DFT results

the study of a defect (r2SCAN, against HSE06's band edges) predicts that O vacancy in Cs4Rb8Cu12SbO4(AsO4)7 (space group R3m) has an E$_{f}$(V_O) at E$_{F}$ = E$_{VBM}$ + E$_{g}$/2 in the O-poor limit of -0.48 eV.
DFT-r2SCAN gives Mg$_{13}$RuRh$_{6}$Cu$_{21}$In (space group R3, rhombohedral) a net magnetic moment μ of 0.00 Bohr magnetons per atom.